{"formula": "SOCl2 adsorbed on the clean Mo(110) surface", "case": "coverage 0.89 per nm², reacted: split into S (on Mo), O (on Mo) and 2 × Cl (on Mo), 1 S-O and 2 S-Cl bonds opened", "xc": "vdW-DF2", "shortest bond from adsorbate O to surface Mo [Å]": 2.06}